Calculated properties

formula & space group & case & functional & remark & calcium–silicon separation (3rd closest Si atom neighbouring Ca or its initial position) [Å] & Ca–Si bond-stretching force constant (3rd closest Si atom among the neighbours of Ca and of its original site) [eV/Å²] & Ca–Si distance (4th nearest Si among the neighbors of Ca and of its original site) [Å] & Ca–Si stretching force constant for the 4th nearest Si among the neighbors of Ca and of its initial site [eV/Å²] \\
\hline
4H-SiC & P63mc & Ca on C's site, 4H polytype, hexagonal (h) C site, charge +3, 1 unpaired electron, Ca relaxed off the site & PBEsol & rough, as its electronic state depends on the k-points & 2.65 & 6.9 & 2.77 & 5.3 \\